DFT results

Task: estimate the r2SCAN-L result for Ga2Al4P5Se (Cm) (two solute atoms far from each other) (remark: doubtful: it includes the strain energy of another functional's geometry).
Answer: energy change ΔE on forming the pair from isolated defects 0.135 eV

Q: What does GGA-PBEsol give for Ir6Cu6Al11Ga (P1) (close pair) (remark: doubtful: the cells may differ in a second way, such as a distortion that only some of them made, so their differences needn't come from the stated change)?
A: The energy change ΔE on forming the pair from isolated defects is -0.180 eV.

Q: What does HSE give for PdPt11Te6 (Cm) (pair in the middle configuration) (remark: doubtful: it includes the strain energy of another functional's geometry)?
A: The energy change ΔE on forming the pair from isolated defects is 0.261 eV.

Task: estimate the MACE-MPA-0 (machine-learned potential) result for Ir9FeSn8 (C2/m) (dopants on nearby sites).
Answer: energy change ΔE on forming the pair from isolated defects -0.264 eV

Q: What does GGA-PBEsol give for W8Ge2GaSi13 (I4mm) (dopants on nearby sites) (remark: doubtful: the reference from which the result counts may be unsound)?
A: The energy change ΔE on forming the pair from isolated defects is 0.156 eV.

Q: What does GGA-PBEsol give for GaAl5GeBN8 (Fmm2) (two solute atoms far from each other) (remark: doubtful)?
A: The energy change ΔE on forming the pair from isolated defects is -0.629 eV.

Task: estimate the LDA result for TiSn3SAsSe6 (Pm) (pair in the middle configuration) (remark: doubtful: it includes the strain energy of another functional's geometry).
Answer: energy change ΔE on forming the pair from isolated defects -0.514 eV

Q: What does r²SCAN give for CdIn5Ga2As6Sb2 (Cm) (pair in the middle configuration) (remark: doubtful)?
A: The energy change ΔE on forming the pair from isolated defects is -0.021 eV.

Task: estimate the GGA-PBEsol result for W3AgRh8 (P1) (two solute atoms far from each other).
Answer: energy change ΔE on forming the pair from isolated defects 0.031 eV

Task: estimate the r²SCAN result for Sr3Sn12P2Se13 (P1) (two solute atoms far from each other) (remark: doubtful: the reference from which the result counts may be unsound).
Answer: energy change ΔE on forming the pair from isolated defects -0.185 eV

Task: estimate the r²SCAN result for In2Ta2CO7 (P-1) (dopants on nearby sites).
Answer: energy change ΔE on forming the pair from isolated defects -5.162 eV

Q: What does MACE-MPA-0 (machine-learned potential) give for Nb6CS7 (P1) (dopants on nearby sites) (remark: doubtful: the cells may differ in a second way, such as a distortion that only some of them made, so their differences needn't come from the stated change)?
A: The energy change ΔE on forming the pair from isolated defects is -1.376 eV.

Q: What does r²SCAN give for Mg2Hg3Zn2SbTe6 (P1) (dopants on nearby sites) (remark: doubtful: the cells may differ in a second way, such as a distortion that only some of them made, so their differences needn't come from the stated change)?
A: The energy change ΔE on forming the pair from isolated defects is -0.310 eV.

Task: estimate the r2SCAN+D4 result for In9Ga3SbSe11 (P-62m) (pair in the middle configuration).
Answer: energy change ΔE on forming the pair from isolated defects -0.238 eV

Q: What does MACE-MPA-0 (machine-learned potential) give for La8SiSb5Bi2 (Fmmm) (pair in the middle configuration)?
A: The energy change ΔE on forming the pair from isolated defects is 0.037 eV.

Q: What does optPBE-vdW give for Ir4NbSn7 (Immm) (dopants on nearby sites) (remark: doubtful: it includes the strain energy of another functional's geometry)?
A: The energy change ΔE on forming the pair from isolated defects is 0.135 eV.

Q: What does HSE give for Y4Ru6SiGe9 (P-1) (dopants on nearby sites) (remark: doubtful: it includes the strain energy of another functional's geometry)?
A: The energy change ΔE on forming the pair from isolated defects is -0.015 eV.

Task: estimate the PET-MAD-S 1.6 (machine-learned potential) result for Au8Cu7Mo (I4/mmm) (pair in the middle configuration).
Answer: energy change ΔE on forming the pair from isolated defects -1.293 eV

Task: estimate the HSE result for W9Mo2Si16 (C2) (pair in the middle configuration) (remark: doubtful: it includes the strain energy of another functional's geometry).
Answer: energy change ΔE on forming the pair from isolated defects -1.685 eV

Task: estimate the MACE-MPA-0 (machine-learned potential) result for Rh4LiSn7 (P1) (middle pair) (remark: doubtful: the cell, or its vacuum, may be too small for this result).
Answer: energy change ΔE on forming the pair from isolated defects 0.154 eV

Q: What does HSE give for Sn6Ge14As (Cm) (dopants on nearby sites) (remark: doubtful: it includes the strain energy of another functional's geometry)?
A: The energy change ΔE on forming the pair from isolated defects is 0.045 eV.

Q: What does r2SCAN+rVV10 give for Sr4Mg2In6Al7Cd (Amm2) (pair in the middle configuration) (remark: doubtful)?
A: The energy change ΔE on forming the pair from isolated defects is 0.109 eV.

Q: What does r2SCAN+rVV10 give for Cs7KCd4Pb4 (Cm) (dopants on nearby sites)?
A: The energy change ΔE on forming the pair from isolated defects is 0.062 eV.

Task: estimate the r²SCAN result for Te3Se8IO3 (P1) (pair in the middle configuration) (remark: doubtful: it includes the strain energy of another functional's geometry).
Answer: energy change ΔE on forming the pair from isolated defects -1.088 eV